First-principles data

## BeSiSb2 [I-42d]
r²SCAN+rVV10 results
bulk modulus: 64 GPa

## Sr9Y2O12 [P-3m1]
r²SCAN+rVV10 results
shear modulus G: 59 GPa
E: 149 GPa

## TlSn2Br5 [I4/mcm]
r2SCAN results
V/N: 32.4 Å3/atom

## SiB2O5 [P2_12_12_1]
r2SCAN results
remark: with a line 95% as strong at 1020 cm⁻¹
frequency of the most intense infrared-active mode: 840 1/cm

## ZnBe2Se3 [Imm2]
r2SCAN results
bulk modulus: 74 GPa

## VOF3 [I4_1/a]
r2SCAN results
enthalpy of formation: -2.86 eV atom⁻¹

## VWMo(10-10) [P3m1]
r2SCAN results
specific surface energy: 3.32 J/m^2

## BiO2 [C2/c]
r²SCAN, of the electrons alone, at long wavelengths results
refractive index anisotropy (Δn): 0.175
refractive index: 2.508